Computed values

Q: What does GAM give for the (10-10) face of hexagonal SrPd2In (space group P6_3/mmc, hexagonal) (film thickness 7.9 Å) (remark: doubtful: it includes the strain energy of another functional's geometry)?
A: The surface energy is 0.78 J m⁻².

Q: What does PBEsol+DMFT give for a two-dimensional crystal of orthorhombic HRhS2 (space group Pmn2_1, orthorhombic) (1L)?
A: The largest long-lived d-shell local moment in the paramagnetic state is 0.000 Bohr magnetons and the max. instantaneous d moment is 1.171 Bohr magnetons.